* Cu5O4 (Cmmm): r²SCAN+U net magnetic moment 0.0 μB/atom
* TiMnGe₂ (Pbam, No. 55): DFT (r2SCAN) net magnetic moment 0.0 μB/atom